HSE06 gives Ta 4f7/2 in D03 W3Ta a binding energy from the Fermi level of 21.70 eV.